Formula & Space group & Case & Method & Result & measured \\
\hline
Bi2CuInO6 & P21/c & - & r2SCAN+rVV10 & crystallographic density Dx 8.52 g/cm^3; E_compound − E_competing phases 85 meV per atom; cohesive energy 4.15 eV per atom & - \\
Al(AsF₆)F₂ & C2/m & - & r2SCAN & crystallographic density Dx 3.15 g/cm^3; E_compound − E_competing phases 4 meV per atom; cohesive energy 4.22 eV per atom & - \\
Ba2CuTaTe5 & P1 & - & r2SCAN & crystallographic density Dx 6.66 g/cm^3; E_compound − E_competing phases 211 meV per atom; cohesive energy 3.96 eV per atom; Fermi-level density of states 0.35 per eV per atom & - \\
Ni₂Fe₂O₅ & C2/m & - & r2SCAN+U & crystallographic density Dx 5.57 g/cm^3; E_compound − E_competing phases 57 meV per atom & - \\
La₂SbO₅ & P-1 & - & r2SCAN+rVV10 & crystallographic density Dx 6.37 g/cm^3; E_compound − E_competing phases 76 meV per atom; cohesive energy 6.17 eV per atom & - \\
Sc₂Te₂S & C2/m & - & r2SCAN+rVV10 & crystallographic density Dx 4.74 g/cm^3; E_compound − E_competing phases 26 meV per atom; cohesive energy 4.98 eV per atom & - \\
K3Na(SeS)(CO3) & P1 & - & r2SCAN & crystallographic density Dx 2.49 g/cm^3; E_compound − E_competing phases 57 meV per atom; cohesive energy 4.06 eV per atom & - \\
BaZrWN₄ & R-3 & - & r2SCAN & crystallographic density Dx 6.14 g/cm^3; E_compound − E_competing phases -22 meV per atom; cohesive energy 6.20 eV per atom & - \\
L10 CrPt & P4/mmm & - & r2SCAN & crystallographic density Dx 14.36 g/cm^3; E_compound − E_competing phases -113 meV per atom; cohesive energy 5.06 eV per atom; Fermi-level density of states 0.55 per eV per atom & - \\
GeWO₅ & P2₁/c & - & r2SCAN+rVV10 & crystallographic density Dx 7.46 g/cm^3; E_compound − E_competing phases 87 meV per atom; cohesive energy 5.88 eV per atom & - \\
Sr₂SbI & R-3m & - & r2SCAN & crystallographic density Dx 4.37 g/cm^3; E_compound − E_competing phases 6 meV per atom; cohesive energy 3.43 eV per atom & - \\
Ag₂AlBO₄ & P2₁/c & - & r2SCAN & crystallographic density Dx 5.99 g/cm^3; E_compound − E_competing phases 36 meV per atom; cohesive energy 5.26 eV per atom & - \\
Rb₂K₂ZrPo₄ & I4₁/acd & - & r2SCAN & crystallographic density Dx 4.57 g/cm^3; E_compound − E_competing phases 71 meV per atom; cohesive energy 2.93 eV per atom & - \\
BaCaLaF₇ & P2₁/c & spin-unpolarized & r2SCAN+U & crystallographic density Dx 4.89 g/cm^3 & - \\
CoPt2Te4 & P-3m1 & - & r2SCAN+rVV10 & crystallographic density Dx 9.47 g/cm^3; E_compound − E_competing phases 137 meV per atom; cohesive energy 4.12 eV per atom; Fermi-level density of states 0.56 per eV per atom & - \\
BiSc₃O₆ & R3 & spin-unpolarized & r2SCAN+rVV10 & crystallographic density Dx 5.83 g/cm^3; cohesive energy 6.44 eV per atom & - \\
P₃O₇ & Pnma & - & r2SCAN+rVV10 & crystallographic density Dx 2.93 g/cm^3; E_compound − E_competing phases 7 meV per atom; cohesive energy 5.17 eV per atom & - \\
V₂O₅ & P2₁/m & - & r2SCAN+U+rVV10 & crystallographic density Dx 3.11 g/cm^3; E_compound − E_competing phases 45 meV per atom & V2O5 (orthorhombic, Pmmn): density 3.36 g/cm³ \\
SrFeN₂ & P2₁/c & - & r2SCAN & crystallographic density Dx 4.94 g/cm^3; cohesive energy 4.57 eV per atom & - \\
V₆InSn & Amm2 & spin-unpolarized & r2SCAN & crystallographic density Dx 7.35 g/cm^3; cohesive energy 4.25 eV per atom; Fermi-level density of states 1.085 per eV per atom & - \\
CuAl2-type FeGe₂ & - & - & r2SCAN & crystallographic density Dx 7.77 g/cm^3; E_compound − E_competing phases 130 meV per atom; cohesive energy 4.05 eV per atom; Fermi-level density of states 0.15 per eV per atom & density 7.7 g/cm³ (tetragonal) \\
Bi2NiHfO6 & P-1 & - & r2SCAN+U+rVV10 & crystallographic density Dx 8.58 g/cm^3; E_compound − E_competing phases 61 meV per atom & - \\
Ca₄MgIr₃O₁₄ & R-3m & - & r2SCAN & crystallographic density Dx 6.09 g/cm^3; cohesive energy 5.13 eV per atom; Fermi-level density of states 0.395 per eV per atom & - \\
LiCuMnSnO₄ & I-4 & - & r2SCAN+U & crystallographic density Dx 4.99 g/cm^3; E_compound − E_competing phases 212 meV per atom; Fermi-level density of states 0.01 per eV per atom & - \\